First-principles data

Task: estimate the BLYP result for orthorhombic Mg2TaN3 (Cmc2_1) (remark: doubtful: it includes the strain energy of another functional's geometry).
Answer: formation energy -1.41 eV per atom

Q: What does GGA-PBEsol give for tetragonal Rh2ZnMg (P4/mmm)?
A: The formation energy is -0.38 eV per atom.

Task: estimate the r²SCAN result for hexagonal NaGeSb (P6_3mc).
Answer: formation energy -0.25 eV per atom

Q: What does HSE give for hexagonal CuInBi (P6_3mc)?
A: The formation energy is 0.07 eV per atom.